gas-phase dissociative electron attachment e⁻ + EtCOOH → CH3CH2CO + OH⁻, parent molecule: propionic acid
functional: r2SCAN-D4//ωB97X-D3(BJ)
remark: not checked against measurements
thermodynamic energy threshold E_thr at 0 K: 2.92 eV

H-terminated Si(111) (apart from the reaction site), band of the antisymmetric Si-H stretch of SiH3 bonded to Si (2 modes per cell) at the reacting site after the step SiH4(g) → SiH3* + H* (at two neighbouring top atoms (bare Si and bare Si)), 1.2 nm² cell
functional: rev-vdW-DF2
remark: the product may have lower forms
avg. bond length (stretching bonds): 1.497 Å

clean Rh(111), reaction ZnEt2 → ZnEt* + Et* (dissociative adsorption), 0.99 nm² cell
functional: rev-vdW-DF2//r2SCAN+rVV10
remark: not checked against measurements; its electronic state is in doubt; r2SCAN+rVV10's magnetism here may be an artefact
reaction energy relative to the separated reactants: -2.12 eV
best-site reaction energy, separated reactants to product (best of the sites found): -2.27 eV

a free-standing (-101) film of 8 cation layers cut from monoclinic (P21/c) HfO2, with 5 H2O taken up on each face per 35 Å² cell
functional: r2SCAN+rVV10
remark: the same calculation in HSE06 missed its lab check; some molecules are loosely bound and turn easily; sensitive to the arrangement of H; the k-mesh can miss a band edge
ionization energy from the bulk VBM at the surface with the higher vacuum level: 6.07 eV
IP (bulk VBM, lower-vacuum-level side): 5.96 eV

gaseous BeCl2, name: beryllium dichloride
functional: ωB97X-D3(BJ)
vibrational wavenumber in the harmonic approximation (mode 1 out of 4, lowest first): 238 cm-1
vibrational wavenumber in the harmonic approximation (mode 2 out of 4, lowest first): 242 cm-1
vibrational wavenumber in the harmonic approximation (mode 3 out of 4, lowest first): 398 cm-1
vibrational wavenumber in the harmonic approximation (mode 4 out of 4, lowest first): 1143 cm-1

Y–Tl pair (neutral atoms, isolated), lowest electronic state found, head-on collision, by centre-of-mass energy
functional: scalar-relativistic PBE0
remark: not checked against measurements
distance of closest approach at 300 eV: 0.982 Å
distance of closest approach at 1000 eV: 0.733 Å
distance of closest approach at 3000 eV: 0.532 Å

amorphous Ga-Zn oxide (Ga:Zn = 1:5), O atom (neighbours Zn at 1.94 Å (which has 3 O), Zn at 1.96 Å (4 O), Zn at 1.97 Å (4 O), Zn at 2.06 Å (4 O); 3.21 Å from the defect) at an O vacancy (charge +1; the missing O was bonded to 4 Zn; nearest metals Zn at 1.8 Å, Zn at 2.0 Å, Zn at 2.2 Å, Zn at 2.7 Å and Zn at 3.6 Å)
functional: r²SCAN
remark: a learned potential made the glass; this form is never the stable one in HSE06
s-orbital spin population in the atom's PAW sphere: 0.004 electrons
l = 1 projected spin population in the atom's PAW augmentation sphere: 0.046 electrons

an isolated pair of neutral Ru and Sb atoms, lowest electronic state found, relative to the separate atoms
functional: scalar-relativistic r2SCAN
remark: not checked against measurements
interaction energy at a separation of 0.35 Å: 8660.2 eV
interaction energy at a separation of 0.4 Å: 5959.3 eV
interaction energy at a separation of 0.45 Å: 4292.5 eV
interaction energy at a separation of 0.5 Å: 3192.0 eV
interaction energy at a separation of 0.6 Å: 1826.7 eV
interaction energy at a separation of 0.7 Å: 1047.8 eV

gaseous GeBrI2⁺, singlet, cation of: bromodiiodogermyl radical
functional: ωB97X-D3(BJ)
Hirshfeld atomic charge of Ge: 0.43 e
Hirshfeld atomic charge of Br: 0.11 e
Hirshfeld partial charge on each iodine atom: 0.23 e

LiNbO3 (R3c, #161), LiNbO3-type structure, in tension along [2-1-13], other stresses relaxed
functional: r²SCAN
interatomic distance of the most elongated Nb-O neighbor pair at 10% strain in tension: 2.595 Å

gaseous In(OEt)3, name: triethoxoindium
functional: ωB97X-D3(BJ)
center–ligand internuclear distance R(In–O): 1.973 Å
O–In–O valence angle: 120 degrees

Ga-doped wurtzite Al0.67Sc0.33N with Ga on 16.7% of cation sites, (0001) film at -1% biaxial strain, one quasi-random Al24Sc16Ga8N48 cell
functional: LDA
remark: not checked against measurements
lattice parameter a: 3.217 Å
c lattice parameter: 5.050 Å

gaseous FeH, name: iron monohydride
functional: binary-encounter-Bethe (BEB) theory on Hartree-Fock orbitals with an ωB97M-V threshold
remark: not checked against measurements; Hartree-Fock's electronic state may differ from DFT's
maximum total electron-impact ionization cross section: 4.33 Å²
peak position of the electron-impact ionization cross section: 56 eV

OH-terminated amorphous InGaZnO4 (6.9 OH nm⁻²), O atom (bonded to H and C; donating an H bond to O) of intact adsorbed hexafluoroacetylacetone (enol), coverage 0.86 per nm²
functional: PBEsol ΔSCF on r2SCAN+rVV10 geometries
remark: its lab check passed, but had no case like this; one small patch, and a learned potential made the glass; the surface is metastable, as it has a lower form; at best metastable, as a reacted form is lower; a bond of the surface opens
O 1s core-level binding energy (CLBE, from the surface's pre-adsorption vacuum level, aligned to one measured peak): 537.79 eV
oxygen 1s core-electron binding energy shift (ΔCEBE) from the same level in the substrate: 3.14 eV

interstitial H in amorphous In-Ga-Zn oxide (In:Ga:Zn = 1:3:6), mean over sites
functional: HSE06 (relaxed in HSE06)
remark: a learned potential made the glass; probably too shallow; leaves out levels buried in the valence band, so may be too shallow
filled Kohn-Sham level of H relative to the conduction band minimum, charge -1: -2.18 eV

free-standing ML β-ZrNCl containing one N_Zr point defect
functional: rev-vdW-DF2
remark: such values missed their lab check
(-1/-2) defect level above the top of the valence band: 2.35 eV
(-1/-2) defect level below the bottom of the conduction band: -0.43 eV
position of the -1/-2 defect transition level relative to E_vac: -4.53 eV
(+1/-1) defect level above the top of the valence band: 0.94 eV
(+1/-1) defect level below the bottom of the conduction band: 0.97 eV
position of the +1/-1 defect transition level relative to E_vac: -5.94 eV

bare Ru(0001), tetrakis(tert-butoxo)hafnium adsorbed on a full inhibitor layer of 3-hexyne (bound by hexyne → C6H9* + ½ H2; 3.2 per nm²), less one molecule per cell,, 1.57 nm² cell, gas at 10 Pa
functional: transition-state theory on rev-vdW-DF2//r2SCAN+rVV10
remark: not checked against measurements; with estimated vibrations
log10(θ) at adsorption-desorption equilibrium for the intact molecule, 250 °C, reactions ignored: -10.8

AlH(CH3)Cl(a) → Al(CH3)Cl(a) + H(a) on CoAl(110)-Al/Co
functional: optB88-vdW//rev-vdW-DF2
remark: the same calculation in rev-vdW-DF2 missed its lab check
forward barrier E_a,fwd, referenced to the adsorbed reactant: 0.05 eV
transition-state energy relative to the gas-phase reactant: -2.60 eV

4H-SiC, Pb_{C}, 4H polytype, hexagonal (h) C site, neutral, 1e20 defects/cm³
functional: r2SCAN + T-matrix and Boltzmann transport
remark: this method missed its lab check
average rate of phonon scattering by defects at 2 THz: 11 ns⁻¹
average rate of phonon scattering by defects at 3 THz: 1000 ns⁻¹
average rate of phonon scattering by defects at 4 THz: 130 ns⁻¹
average rate of phonon scattering by defects at 6 THz: 49 ns⁻¹
average rate of phonon scattering by defects at 8 THz: 120 ns⁻¹
average rate of phonon scattering by defects at 12 THz: 120 ns⁻¹

α-cristobalite SiO2(101) with 4.9 single Si-OH groups per nm², reaction O-WF5* + SiH4 → O-WHF4* + SiH3F (ligand swap with a co-reactant; following O-H* + WF6 → O-WF5* + HF; the grafted W is bonded to one O of the surface), 1.63 nm² cell
functional: ωB97M-V//r2SCAN+rVV10
remark: not checked against measurements
E_a (relative to the adsorbed state): 1.08 eV
apparent activation energy (TS relative to the separated reactants): 0.79 eV
activation energy of the reverse reaction starting from the adsorbed products: 0.79 eV
effective energy barrier including the desorption step (largest climb from any state to any later state): 1.08 eV

the gas-phase dissociative electron attachment e⁻ + B(OH) → B + OH⁻
functional: CCSD(T)//ωB97X-D3(BJ)
remark: not checked against measurements
thermodynamic energy threshold E_thr at 0 K: 4.90 eV

RbGa7 (R-3m, #166), r2SCAN structure
functional: r²SCAN
ballistic-limit conductance per cross-sectional area, current crossing the (0001) plane: 0.0526 ×10¹⁵ S/m²
ballistic-limit conductance per cross-sectional area, current crossing the (10-10) plane: 0.184 ×10¹⁵ S/m²
ballistic-limit conductance per cross-sectional area, current crossing the (11-20) plane: 0.186 ×10¹⁵ S/m²
ballistic-limit conductance per cross-sectional area, current crossing the (10-11) plane: 0.180 ×10¹⁵ S/m²

gaseous GeMe2(NH2), name: amidodimethylgermanium
functional: ωB97X-D3(BJ)
ZPE correction: 2.690 eV

MoSe2/WSe2/WSe2 trilayer with AbA BaB AbA stacking (bottom to top), sites lettered from the bottom, anions in capitals, strained to a common lattice
functional: LDA
remark: not checked against measurements
lattice const.: 3.250 Å
electrostatic potential jump from the vacuum below to the vacuum above: 45.0 mV
out-of-plane 2D polarisation (positive upwards): 0.398 pC/m

B-doped wurtzite GaN with B on 4.17% of cation sites, (0001) film at -1% biaxial strain, one quasi-random Ga46B2N48 cell, lowest unconstrained path found for polarization reversal in 48 formula units
functional: GGA-PBEsol
remark: not checked against measurements
switching barrier E_b: 113.3 meV per formula unit

the reaction BH3* → BH2* + H* on Mo(110) precovered with 10.7 F per nm², 1.12 nm² cell
functional: RPBE//rev-vdW-DF2
remark: not checked against measurements; the layer rearranges into a higher form than its reference, and a lower one may exist; the layer has a lower arrangement that the search missed
reaction energy E_rxn, non-interacting separate adsorbates: -0.33 eV

reaction HBr* → Br* + H* on Si-terminated TiSi(210) (axes b < c < a)
functional: rev-vdW-DF2
remark: the saddle is mainly another motion than the bond's breaking
TS Br···H distance (bond cleavage): 1.46 Å
imaginary frequency of the transition state (magnitude, rigid slab): 332 cm-1
net Bader charge of the adsorbate at the transition state: -0.03 e
zero-point energy correction to the forward activation energy: -0.04 eV

MoNiP8 (P-31c, #163), r2SCAN structure
functional: LAK + Boltzmann transport with a constant mean free path
remark: the same calculation in r2SCAN missed its lab check; the mean Hall coefficient's sign depends on the scattering that is assumed
weak-field ordinary Hall coefficient at 295 K with the magnetic field along the a axis: 10.6 ×10⁻¹⁰ m³/C
low-field ordinary Hall coeff. (295 K, B ∥ c, n-type negative): 83.2 ×10⁻¹⁰ m³/C
orientation-averaged normal Hall coefficient at 295 K (low field, negative for n-type conduction): 34.8 ×10⁻¹⁰ m³/C

substitutional Sb at the Ta site 1.2 Å below the Si-terminated TaSi2(10-12) surface, Sb relaxes off the site
functional: r2SCAN+rVV10 on rescaled rev-vdW-DF2 geometries
remark: the same calculation in rev-vdW-DF2 missed its lab check on pure metals; reference state: metastable, as a structure with a displaced host atom lies lower
segregation energy ΔE_seg referenced to a like site 4.2 Å beneath the surface (negative values favour this site): -3.68 eV

clean W(110), Br atom (bonded to Hf, and to 2 W of the surface; one of 2 alike) of intact adsorbed HfBr4, coverage 0.88 per nm²
functional: PBEsol ΔSCF on r2SCAN+rVV10 geometries
remark: its lab check passed, but had no case like this; at best metastable, as a reacted form is lower
Br 3d5/2 BE (vs. E_F, one-point calibration to experiment): 69.80 eV

AlF adsorbed on Al/Rh-terminated RhAl(110), 1.01 nm² cell
functional: r2SCAN+rVV10//rev-vdW-DF2
remark: not checked against measurements; the surface itself rearranges; at best metastable in rev-vdW-DF2
average adsorption energy per adsorbate at a coverage of 13.8 nm⁻² (negative if bound): -2.71 eV

a-Ga-Zn-O (cation ratio Ga:Zn = 1:2), Zn atom (bonded to 5 O; 2.71 Å from the defect) at interstitial H (charge -1; as a hydroxyl; nearest metals Zn at 2.4 Å, Ga at 2.4 Å, Zn at 2.4 Å, Zn at 2.7 Å and Zn at 2.7 Å)
functional: HSE06 on r2SCAN geometries
remark: such values missed their lab check; a learned potential made the glass; metals trap two of the electrons, and in HSE06 such forms are almost never as stable as charge +1
⁶⁷Zn quadrupolar coupling constant C_Q: 24.6 MHz